We ran PBE+D3(BJ) on Ag_Si in quartz (silica) (P3221, trigonal) (on 1 of 9 sublattice sites) and found that its net spin moment of the cell is 1 μB and its largest spin moment on one atom is 0.212 μB.
When Cu_Zn in CdZn2O3 (Imm2, orthorhombic) (on 1 of 10 sublattice sites) is calculated with LDA, the net spin moment of the cell is 1.074 μB and the largest spin moment on one atom is 0.541 μB.
When Pb_In in wurtzite indium phosphide (on 1 of 18 sublattice sites) is calculated with r2SCAN+rVV10 (remark: doubtful), the net spin moment of the cell is 0.500 μB and the largest spin moment on one atom is 0.057 μB.
When P substituting for Se in Tl3VSe4 (I-43m) (1 in 16) is calculated with LDA, the net spin moment of the cell is 1 μB and the largest spin moment on one atom is 0.351 μB.
When neutral V_O (site 1 of 2) in Na5ReO6 (C2/m, monoclinic) (36 atoms per supercell) is calculated with LAK, the net spin moment of the cell is 2 μB and the largest spin moment on one atom is 0.853 μB.
When B_C in zinc-blende germanium carbide (on 1 of 16 sublattice sites) is calculated with r2SCAN (remark: doubtful), the net spin moment of the cell is 0.342 μB and the largest spin moment on one atom is 0.039 μB.
We ran r2SCAN on Mg_Fe in HFeSe2 (Pnnm, orthorhombic) (ε_biaxial = +0.8%, strain plane (001) in the ordered-cell basis, Mg doping level 25%) and found that its net spin moment of the cell is 4.542 μB and its largest spin moment on one atom is 2.257 μB.
We ran PBEsol on neutral Mg_Sn in ordered MgSn0.5Si0.5N2 (I-4, tetragonal) (32 atoms per supercell) and found that its net spin moment of the cell is 2.001 μB and its largest spin moment on one atom is 0.216 μB.
We ran WC on a neutral Hf vacancy in HfO2 (P42/nmc) (under +3% of biaxial strain in the (001) plane, 24-atom cell) and found that its net spin moment of the cell is 4 μB and its largest spin moment on one atom is 0.604 μB.
When Pb_Al in aluminum nitride (Fm-3m, cubic) (on 1 of 27 sublattice sites) is calculated with PBE, the net spin moment of the cell is 0.923 μB and the largest spin moment on one atom is 0.282 μB.
We ran PBEsol+U on Cu_Zn (site 2 of 2) in ordered Cd0.25Zn0.75O (Amm2, orthorhombic) (16.7% Cu doping) and found that its net spin moment of the cell is 1 μB and its largest spin moment on one atom is 0.749 μB.
We ran PBEsol on Mo substituting for Nb in YNbO4 (P2/c) (1 in 4) and found that its net spin moment of the cell is 1 μB and its largest spin moment on one atom is 0.732 μB.
When Hg_Al (site 2 of 2) in ScInAl2S6 (R3, rhombohedral) (12.5% Hg doping) is calculated with PBEsol (remark: doubtful), the net spin moment of the cell is 0.207 μB and the largest spin moment on one atom is 0.017 μB.
When neutral Ca_Pt in post-perovskite CaPtO3 (30 atoms per supercell) is calculated with vdW-DF-cx, the net spin moment of the cell is 1.981 μB and the largest spin moment on one atom is 0.257 μB.
When neutral V_Al (site 2 of 2) in lanthanum aluminate (Cmcm, orthorhombic) (30 atoms per supercell) is calculated with PBEsol, the net spin moment of the cell is 3 μB and the largest spin moment on one atom is 0.571 μB.
We ran r2SCAN on C substituting for N in MgGeN2 (R-3m) (1 in 14) and found that its net spin moment of the cell is 1 μB and its largest spin moment on one atom is 0.349 μB.